Cd4OF6 (P42/nmc) was studied in HSE, where its calculated largest energy gap near the Fermi level equals 3.692 eV and its calculated HOMO-LUMO gap equals 3.692 eV. Within HSE, bismuth sesquioxide(010) (Pbcn) (d_slab = 10.4 Å) is found to have a mean nearest-neighbour distance of 2.101 Å, a separation of the film's two opposite outermost atomic planes of 10.39 Å and a minimum distance between any two atoms of 2.045 Å. A free-standing 2D crystal of Mo5S3Se7 (Cm) (1L) was studied in MS0, where its calculated VBM–CBM gap equals 1.58 eV. MgSbSe2I (C2/m) was studied in GGA-PBEsol, where its reciprocal of the direction-averaged inverse hole effective mass equals 0.929 m_0, its Voigt–Reuss–Hill shear modulus equals 20.96 GPa, its Young's modulus E in the Hill approximation equals 52.25 GPa, its Hill-averaged Poisson ratio equals 0.246 and its polycrystalline P-wave velocity equals 3.418 km/s.